With SCAN, we obtain for tetragonal La₂BiSb (space group P4/mmm) (remark: doubtful: it includes the strain energy of another functional's geometry) an excess enthalpy over a mechanical mixture of Fm3̄m LaSb and Fm3̄m LaBi of 2.425 meV atom⁻¹.

With SCAN, we obtain for cubic La₄Bi₃Sb (space group Pm3̄m) (remark: doubtful: it includes the strain energy of another functional's geometry) an excess enthalpy over a mechanical mixture of Fm3̄m LaSb and Fm3̄m LaBi of 1.860 meV atom⁻¹.